Computed values

compound  space group  system  method  remark  result
Zn4Mg3S5Se2  R3m, no. 160  -  r2SCAN  -  volume 21.7 Å³ per atom
Ni3Mo2CoGeSi5  P4mm, no. 99  -  PBEsol  -  volume 12.4 Å³ per atom
intermetallic Co2Rh3Al3  P4/mmm, no. 123  -  PET-OMat-S (machine-learned potential)  -  lowest optical phonon at the zone centre (negative if imaginary) 97.95 cm⁻¹
Sr3Sc3Ge2NbO14  P321, no. 150  -  PBEsol  -  volume 14.0 Å³ per atom
intermetallic FeCo9Pd2  P3m1, no. 156  -  HSE03  -  density of states within about 0.4 eV of the Fermi level 0.377 states/eV per atom; spin polarisation near the Fermi level -38.32 %; largest spin moment on one atom 3.254 μB
Ti4NbN5 (titanium niobium nitride)  I4/mmm, no. 139  constrained to the Ti4CrN5 lattice  r2SCAN  -  mean distance to the nearest neighbour 2.083 Å; mean distance from the Nb site to its 6 nearest neighbours 2.130 Å
PdCoSn  P4/nmm  -  r2SCAN  doubtful  volume 16.5 Å³ per atom
NbCo3Ge2  P4/mmm  -  SevenNet-0 (machine-learned potential)  -  shear modulus (Hill average) 8.55 GPa; Young's modulus (Hill average) 25.26 GPa; elastic constant C11 195.9 GPa; elastic constant C12 179.5 GPa; elastic constant C13 167.2 GPa; elastic constant C33 233.9 GPa